compound, symmetry, functional, result
LaAu2Sn3, "C2/m, monoclinic", r²SCAN, imaginary part of the dielectric constant due to interband transitions at 0.5 eV 79; imaginary part of the dielectric constant due to interband transitions at 0.75 eV 53; imaginary part of the dielectric constant due to interband transitions at 1 eV 45; imaginary part of the dielectric constant due to interband transitions at 1.25 eV 43; imaginary part of the dielectric constant due to interband transitions at 1.5 eV 37; imaginary part of the dielectric constant due to interband transitions at 2 eV 23
Ta5Tc4Os, P4/mmm, r²SCAN, imaginary part of the dielectric constant due to interband transitions at 3 eV 28; imaginary part of the dielectric constant due to interband transitions at 5 eV 19
HfPd6Zn5, Cmmm, r²SCAN, imaginary part of the dielectric constant due to interband transitions at 3 eV 15; imaginary part of the dielectric constant due to interband transitions at 5 eV 7.4
PaPt2Zn, R-3m, r²SCAN, imaginary part of the dielectric constant due to interband transitions at 3 eV 16; imaginary part of the dielectric constant due to interband transitions at 5 eV 8.5
BaMgCuGa, "R3m, rhombohedral", r²SCAN, imaginary part of the dielectric constant due to interband transitions at 0.5 eV 38; imaginary part of the dielectric constant due to interband transitions at 0.75 eV 45; imaginary part of the dielectric constant due to interband transitions at 1 eV 39; imaginary part of the dielectric constant due to interband transitions at 1.25 eV 23; imaginary part of the dielectric constant due to interband transitions at 1.5 eV 18; imaginary part of the dielectric constant due to interband transitions at 2 eV 10
Pd2Au3Sn2, "C2/m, monoclinic", r²SCAN, imaginary part of the dielectric constant due to interband transitions at 0.5 eV 95; imaginary part of the dielectric constant due to interband transitions at 0.75 eV 78; imaginary part of the dielectric constant due to interband transitions at 1 eV 49; imaginary part of the dielectric constant due to interband transitions at 1.25 eV 37; imaginary part of the dielectric constant due to interband transitions at 1.5 eV 27; imaginary part of the dielectric constant due to interband transitions at 2 eV 15
Ga5Bi, "Cmmm, orthorhombic", r²SCAN, imaginary part of the dielectric constant due to interband transitions at 3 eV 11; imaginary part of the dielectric constant due to interband transitions at 5 eV 2.2
SbAs2P, R3m, r2SCAN+rVV10, imaginary part of the dielectric constant due to interband transitions at 0.5 eV 53; imaginary part of the dielectric constant due to interband transitions at 0.75 eV 40; imaginary part of the dielectric constant due to interband transitions at 1 eV 34; imaginary part of the dielectric constant due to interband transitions at 1.25 eV 35; imaginary part of the dielectric constant due to interband transitions at 1.5 eV 34; imaginary part of the dielectric constant due to interband transitions at 2 eV 32
Zr4TaRu5, "P4/mmm, tetragonal", r²SCAN, imaginary part of the dielectric constant due to interband transitions at 0.5 eV 56; imaginary part of the dielectric constant due to interband transitions at 0.75 eV 41; imaginary part of the dielectric constant due to interband transitions at 1 eV 28; imaginary part of the dielectric constant due to interband transitions at 1.25 eV 24; imaginary part of the dielectric constant due to interband transitions at 1.5 eV 23; imaginary part of the dielectric constant due to interband transitions at 2 eV 22
YMgZn, "P6_3/mmc, hexagonal", r²SCAN, imaginary part of the dielectric constant due to interband transitions at 0.5 eV 40; imaginary part of the dielectric constant due to interband transitions at 0.75 eV 20; imaginary part of the dielectric constant due to interband transitions at 1 eV 15; imaginary part of the dielectric constant due to interband transitions at 1.25 eV 7.7; imaginary part of the dielectric constant due to interband transitions at 1.5 eV 6.8; imaginary part of the dielectric constant due to interband transitions at 2 eV 19
Ca2Zn6Si3, "P-62m, hexagonal", r²SCAN, imaginary part of the dielectric constant due to interband transitions at 3 eV 28; imaginary part of the dielectric constant due to interband transitions at 5 eV 7.0
Cu4Au5In, P4/mmm, r²SCAN, imaginary part of the dielectric constant due to interband transitions at 3 eV 7.9; imaginary part of the dielectric constant due to interband transitions at 5 eV 4.7